Ti2CSi MAX phase, under biaxial strain of +1% in the (0001) plane | r2SCAN | density of states within about 0.2 eV of the Fermi level 0.377 states/eV per atom | energy relative to the unstrained cell 2.741 meV/atom | mean in-plane stress, positive in tension 3.276 GPa
Hf3Se (Cmcm), on the lattice of Ti3Se | PBEsol | density of states within about 0.2 eV of the Fermi level 0.427 states/eV per atom
ScIrSn (No. 216) | HSE06 | density of states within about 0.2 eV of the Fermi level 0.826 states/eV per atom | mean Fermi velocity 4.709 10⁵ m/s
Ir2Au (Fd-3m), on the lattice of Ni2Au | AM05 | density of states within about 0.2 eV of the Fermi level 1.236 states/eV per atom